DFT results

elementary step SiHCl3* → SiHCl2* + Cl* on the Si termination of CoSi2(111) at 5.4 nm⁻² Co precoverage, surface cell area 1.12 nm² / rev-vdW-DF2 (remark: the program warned about an electronic state; DFT didn't follow the whole path) / d_TS(Si-Cl), breaking bond 2.09 Å / imaginary frequency of the transition state (magnitude, rigid slab) 131 cm⁻¹ / transition-state net Bader charge of the adsorbate -0.15 e / change in forward activation energy on including zero-point energy -0.01 eV
surface reaction SiHCl3(a) → SiHCl2(a) + Cl(a) on the Si termination of NiSi2(111) in the presence of 15.6 preadsorbed Si atoms per nm², surface cell area 1.15 nm² / rev-vdW-DF2 (remark: the saddle is mainly another motion than the bond's breaking) / d_TS(Si-Cl), breaking bond 2.21 Å / imaginary frequency of the transition state (magnitude, rigid slab) 28 cm⁻¹ / transition-state net Bader charge of the adsorbate -0.50 e / change in forward activation energy on including zero-point energy -0.03 eV